{"compound": "KLaTiO₄", "space_group": "P4/nmm, tetragonal", "system": "(100) surface, d_slab = 3.8 Å", "method": "PBEsol", "avg. NN distance r_NN [Å]": 2.060, "slab thickness between the outermost nuclei [Å]": 4.198, "shortest interatomic contact [Å]": 1.717}
{"compound": "CrFeCoSi", "space_group": "F4̄3m, cubic", "system": "(110) surface, d_slab = 6.0 Å", "method": "PBE", "remark": "doubtful", "avg. NN distance r_NN [Å]": 2.393, "slab thickness between the outermost nuclei [Å]": 4.246, "shortest interatomic contact [Å]": 2.355}
{"compound": "NbMo₂S₃Se₃", "space_group": "Cm, monoclinic", "system": "nanosheet, thickness 1 layer", "method": "PBE+D3(BJ)", "avg. NN distance r_NN [Å]": 2.451, "geometric thickness (center to center of the outermost atoms) [Å]": 3.495, "cell parameter a [Å]": 3.285, "cell length b [Å]": 17.00}
{"compound": "Sb₂Se₃", "space_group": "Pnma, orthorhombic", "system": "nanosheet, thickness 1 layer", "method": "PBE+D3(BJ)", "avg. NN distance r_NN [Å]": 2.715, "geometric thickness (center to center of the outermost atoms) [Å]": 6.227, "cell parameter a [Å]": 3.990, "cell length b [Å]": 9.744}